{"compound": "InCrO3", "space_group": "Pna21", "system": "spins alternating (001) planes", "method": "TPSS", "remark": "doubtful: it includes the strain energy of another functional's geometry", "total energy with respect to the ferromagnetically initialized calculation [meV per Cr atom]": -2.20}
{"compound": "CrTe2", "space_group": "Pa-3", "system": "no spin", "method": "DFT (PBEsol)", "total energy with respect to the ferromagnetically initialized calculation [meV per Cr atom]": 707.4}
{"compound": "chromium phosphorus tetrasulfide", "space_group": "C2/m, monoclinic", "system": "nonmagnetic calculation", "method": "rev-vdW-DF2", "total energy with respect to the ferromagnetically initialized calculation [meV per Cr atom]": 479.2}
{"compound": "Cr2O2Se2Zn", "space_group": "Cm, monoclinic", "system": "nonmagnetic calculation", "method": "DFT (r2SCAN)", "remark": "doubtful: it includes the strain energy of another functional's geometry", "total energy with respect to the ferromagnetically initialized calculation [meV per Cr atom]": 1314}